Computed values

| Compound | Space group | Case | Functional | Remark | Result |
|---|---|---|---|---|---|
| Ba3SrNb2O9 | P-3m1 | - | DFT (PBEsol) | doubtful | hole mass (harmonic mean over directions) 1.796 m_e |
| InAl2P2Sb | Imm2 | - | PBEsol+D3(BJ) | - | hole mass (harmonic mean over directions) 0.300 m_e |
| Hf2Pt2AlSb | I-42d | - | DFT (PBEsol) | doubtful | hole mass (harmonic mean over directions) 0.596 m_e |
| Ag2N2C2SO | Pm | - | rev-vdW-DF2 | - | hole mass (harmonic mean over directions) 0.815 m_e; shear modulus (Hill average) 4.21 GPa; Young's modulus (Hill average) 11.58 GPa; highest zone-centre vibration of the computed cell 2196 cm⁻¹; Poisson's ratio (Hill average) 0.374 |
| ordered Mg0.4Cd0.2Zn0.4Se | Imm2 | - | r2SCAN+D3(BJ) | - | hole mass (harmonic mean over directions) 0.578 m_e |
| HfSnPtS6 | P312 | - | EV93 | doubtful | hole mass (harmonic mean over directions) 1.216 m_e |
| ordered In0.5Ga0.5S0.75Se0.25 | Cm | - | EV93 | - | hole mass (harmonic mean over directions) 0.508 m_e |
| RbLiZnTe2 | I-4m2 | - | DFT (PBEsol) | doubtful: it relaxed to a cell whose proportions differ from the given one's by over 8% | hole mass (harmonic mean over directions) 0.448 m_e |
| Sr4O3F2 | C2/m | - | DFT-LDA | doubtful | hole mass (harmonic mean over directions) 1.892 m_e |
| LaH2I | P-3m1 | sheet, 1 layer | rVV10 | doubtful: two programs disagree under rVV10 | hole mass (harmonic mean over directions) 1.563 m_e |
| ordered Mg0.5Cd0.5Se0.25Te0.75 | Pm | - | BLYP+D3 | - | hole mass (harmonic mean over directions) 0.379 m_e |
| Mg2ZrO4 | C2/m | - | optB86b-vdW | - | hole mass (harmonic mean over directions) 0.983 m_e |
| AcCN2F | P21/m | - | DFT (PBEsol) | - | hole mass (harmonic mean over directions) 0.968 m_e; shear modulus (Hill average) 35.15 GPa; Young's modulus (Hill average) 92.19 GPa; Poisson's ratio (Hill average) 0.311; longitudinal speed of sound in a polycrystal 4.389 km/s |
| Ga3Al2NP4 | Cm | - | PBEsol+D3(BJ) | - | hole mass (harmonic mean over directions) 0.251 m_e |
| AsNbO4 | P-1 | 2D form, N = 2 layers | r2SCAN+D3(BJ)-ATM | - | hole mass (harmonic mean over directions) 2.336 m_e |
| ordered Hf0.5Zr0.5SSe | Pm | 2D form, N = 2 layers | optB88-vdW | - | hole mass (harmonic mean over directions) 0.214 m_e |
| K2HgGeSe4 | I-42m | - | BLYP | doubtful | hole mass (harmonic mean over directions) 1.081 m_e |
| AlGa5PAs2Sb3 | Cm | - | r2SCAN meta-GGA | - | hole mass (harmonic mean over directions) 0.105 m_e; energy of mixing from Ga6PAs2Sb3 and Al6PAs2Sb3 in the Cm structure 11.24 meV/atom |
| GaBN2 | Amm2 | - | rev-vdW-DF2 | doubtful | hole mass (harmonic mean over directions) 1.814 m_e |
| Ga4Si2TeSe | I-4 | - | GLLB-SC | - | hole mass (harmonic mean over directions) 0.190 m_e |
| Ba4Na4Se3SF4 | I4mm | - | DFT (PBEsol) | doubtful | hole mass (harmonic mean over directions) 0.932 m_e |
| In2MnTeO8 | Cmmm | - | r2SCAN meta-GGA | doubtful | hole mass (harmonic mean over directions) 4.407 m_e |
| ordered Cs0.5RbKLi0.5Bi | R-3m | - | DFT (PBEsol) | doubtful: the gap is so narrow that the bands may be inverted | hole mass (harmonic mean over directions) 0.892 m_e |
| Rb3K2AgSb2 | R-3m | - | DFT (PBEsol) | doubtful | hole mass (harmonic mean over directions) 0.974 m_e |
| InGa3Al8As12 | Cm | - | SCAN | - | hole mass (harmonic mean over directions) 0.212 m_e |
| Y2CBr2 | R-3m | - | r2SCAN+D3(BJ)-ATM | doubtful | hole mass (harmonic mean over directions) 0.989 m_e |
| ordered MoOI0.5Cl3.5 | P1 | - | mTASK | doubtful | hole mass (harmonic mean over directions) 3.632 m_e |
| ordered Mg0.6Zn0.2Hg0.2S0.2Te0.8 | Cm | - | r2SCAN meta-GGA | - | hole mass (harmonic mean over directions) 0.314 m_e |
| CaAgTeF | P4/nmm | - | SOGGA | doubtful | hole mass (harmonic mean over directions) 0.397 m_e |
| CaSn2Te3 | P-3m1 | - | DFT (PBEsol) | - | hole mass (harmonic mean over directions) 0.120 m_e; shear modulus (Hill average) 26.23 GPa; Young's modulus (Hill average) 65.75 GPa; elastic constant C11 76.85 GPa; elastic constant C12 20.74 GPa |
| ordered Ag2Si0.25Ge0.75S3 | P1 | - | DFT (PBEsol) | - | hole mass (harmonic mean over directions) 1.723 m_e |
| Lu2Ge2O7 | C2/m | - | r2SCAN meta-GGA | doubtful | hole mass (harmonic mean over directions) 2.750 m_e |